compound	symmetry	functional	remark	result	observed
BaMgFeF7	P21/c, #14	r²SCAN+U	-	mean atoms-in-molecules (AIM) charge on Ba 1.77 e; mean atoms-in-molecules (AIM) charge on Mg 1.79 e; mean atoms-in-molecules (AIM) charge on Fe 2.14 e; mean atoms-in-molecules (AIM) charge on F -0.81 e	-
Ca2InTaO6	P21/c, #14	r2SCAN	-	elastic stiffness constant C46 -1.4 GPa	-
CuCrO2	C2/m, #12	r²SCAN+U	-	Néel temperature 10 K; T_ord (mean field) 34 K; paramagnetic Curie temperature θ_p -43 K	CuCrO2 (3R delafossite, R-3m): Néel temperature 23.6 K (long-range helical order; two-dimensional order below 24.2 K); CuCrO2 (R-3m): Curie-Weiss temperature -199 K
Mg2PtCu	Fm-3m, #225	r2SCAN	-	real permittivity ε′ at 633 nm -12; optical dielectric constant (imaginary part, 633 nm) 8.3	-
Ag3In2(PO4)3	C2/c	r2SCAN	-	bandgap pressure coefficient α_P 71.4 meV/GPa; computed bandgap volume deformation potential α_V -6.81 eV; computed direct band gap deformation potential ∂E_g,dir/∂ln V -7.21 eV; bulk modulus B 95.4 GPa	-
AgP10	P-1, #2	r²SCAN+rVV10	-	elastic stiffness constant C24 -24.1 GPa; elastic stiffness constant C25 1.7 GPa; elastic stiffness constant C26 -5.8 GPa; elastic stiffness constant C34 -40.0 GPa; elastic stiffness constant C35 -3.0 GPa; elastic stiffness constant C36 -2.5 GPa	-
KPbCoBr5	C2/c, #15	r²SCAN+U+rVV10	-	hole effective mass m_h* at 6° from [001] 0.82 m_e; effective hole mass parallel to b 5.3 m_e; effective mass of holes at 6° to the bc-plane normal 13 m_e	-
SrAu2SnSe4	I222, #23	r2SCAN	-	E_g (r2SCAN, no SOC) 0.95 eV	-
CaPtSi	Pnma, #62	r2SCAN	metallic, and in good metals electrons carry most of the heat	bulk-to-shear modulus ratio 2.62; speed of longitudinal sound waves 4.61 km s⁻¹; shear-wave speed c_s 2.32 km s⁻¹; mean acoustic wave velocity 2.60 km s⁻¹; T_Debye 292 K; minimum lattice thermal conductivity κ_min 0.73 W m-1 K-1	-
MgRhGe	Pnma	r2SCAN	-	real permittivity ε′ at 633 nm -4.4; optical dielectric constant (imaginary part, 633 nm) 17	-
Y2AuGe	Amm2, #38	r2SCAN	-	mean atoms-in-molecules (AIM) charge on Y 1.73 e; mean atoms-in-molecules (AIM) charge on Au -1.84 e; mean atoms-in-molecules (AIM) charge on Ge -1.62 e	-
Y3Pt7Cu2	R-3m, #166	r2SCAN	-	real permittivity ε′ at 633 nm -1.5; optical dielectric constant (imaginary part, 633 nm) 22	-
Mn3As	I4mm	r2SCAN	-	shortest Mn–Mn distance 2.65 Å; nearest-neighbour Mn–As distance 2.66 Å	-
Cs3Cd2PaO6	P-3m1	HSE06	-	computed lowest direct bandgap 3.25 eV; computed band gap in the presence of spin-orbit coupling 2.76 eV; computed minimum vertical band gap in the presence of SOC 3.25 eV	-
HfZrCo2	Fm-3m	r2SCAN	-	bulk modulus B_0 142 GPa	-
K3Sc3PaS8	R-3m, #166	r²SCAN+rVV10	-	total magnetic moment per atom 0.07 μB/atom	-